First-principles data

We ran B3LYP-D4/C-PCM with no outer waters on aqueous [Sn(C6H4O2)2(H2O)2] (distorted octahedral, singlet, ligand bound by 4 phenolic O; ligand, in any protonation state: catecholate) and found that its shortest bond length from Sn to the ligand's phenolic O is 2.039 Å, its longest bond length from Sn to the ligand's phenolic O is 2.054 Å and its Sn–OH₂ distance is 2.230 Å.